| Crystal | Symmetry | Functional | Result |
|---|---|---|---|
| A15 V3Ga | Pm-3n | WC | DOS near EF (about ±0.2 eV) 1.820 states/eV per atom |
| HfTi4NbN6 | P4/mmm | r2SCAN | volume 10.1 A^3/atom |